Simulation summary

CaZnIn in I4/mmm
functional: DFT (PBEsol)
single-crystal elastic constant C33: 71.62 GPa
single-crystal elastic constant C44: 21.49 GPa
Drude ħω_p (rms average over x, y and z): 4.507 eV
ħω_p,ab: 4.845 eV
ħω_p,c: 3.740 eV
(ρλ)_avg over directions: 16.94 10⁻¹⁶ Ω m²